Calculated properties

rubidium samarium indium iodide (Rb2SmInI6) (R3) | HSE06 (remark: 4f levels left out) | calculated band gap: 3.05 eV
potassium platinum telluride (K2PtTe2) (Immm) | HSE06 | calculated band gap: 1.52 eV
silver lead oxide (Ag5Pb2O6) (P-31m) | r2SCAN | calculated band gap: 0.00 eV [lab value: band gap = 0 eV (a metal, no gap)]
manganese indium chloride (Mn3In2Cl8) (C2/m) | HSE06 | calculated band gap: 4.15 eV
K2SeCl2F4 (I4/mmm) | HSE06 | calculated band gap: 3.61 eV
RbGeBr2Cl (P4/mmm) | HSE06 | calculated band gap: 0.74 eV
C24H24CoN6O4 (P-1) | HSE06 | calculated band gap: 3.77 eV
indium niobate (InNbO4) (Pnc2) | GW (G₀W₀@r2SCAN) | calculated band gap: 5.20 eV